DFT results

Compound  Space group  Theory  Result
Sr3Fe2RhO9  P-3m1  r²SCAN+U  hole effective mass in the ab plane 1.5 m₀; hole effective mass along [001] 1.9 m₀
triclinic AuBr6Se2  P-1, No. 2  r²SCAN+rVV10  hole mass 13° off the c-axis 0.86 m₀; hole effective mass at 26° from [110] 1.3 m₀; hole effective mass at 28° from [1−10] 11 m₀
triclinic C14H13NO3S  P-1, No. 2  r²SCAN+rVV10  hole eff. mass (8° from a) 16 m₀; hole effective mass mh* at 8° from the b* axis 19 m₀
CeSe4Cl6  P-1  r²SCAN+rVV10  hole effective mass at 8° from [10−1] 2.0 m₀; effective mass of holes at 16° to the b-axis 3.5 m₀; hole effective mass at 17° from [1−11] 9.4 m₀
C7H20ClO2PSi2  P-1  r²SCAN+rVV10  hole effective mass at 6° from [1−10] 2.9 m₀; hole effective mass at 8° from [101] 17 m₀; hole effective mass at 25° from [11−1] 47 m₀
In2Sn3S7  P21/m  DFT-r2SCAN  hole effective mass at 8° from [101] 0.64 m₀; hole effective mass along [010] 0.78 m₀; hole effective mass at 16° from [10−1] 3.1 m₀
triclinic C16H16N4O6S2  P-1, No. 2  r²SCAN+rVV10  hole eff. mass (6° from a) 1.2 m₀; hole effective mass mh* at 10° from the b* axis 3.9 m₀
triclinic C14H13N2O6V  P-1, No. 2  r²SCAN+rVV10  effective mass of holes at 14° to the b-axis 1.2 m₀; hole effective mass at 14° from [10−1] 5.8 m₀; mh* (25° from a*) 12 m₀
monoclinic C6H11NO3  P2_1, No. 4  r²SCAN+rVV10  hole effective mass along [010] 22 m₀; mh* (6° from a*) 25 m₀; hole mass 6° off the c-axis 38 m₀
rhombohedral HfS3Sr  R-3, No. 148  r²SCAN+rVV10  hole effective mass in the ab plane 1.5 m₀; hole effective mass along [001] 0.53 m₀
Fe2CrSe4  Cm  DFT-r2SCAN  hole effective mass along [010] 0.77 m₀; mh* (8° from a*) 1.0 m₀; hole mass 8° off the c-axis 2.0 m₀
ernstburkeite (C2H30MgO18S2)  -  r²SCAN+rVV10  hole effective mass in the ab plane 35 m₀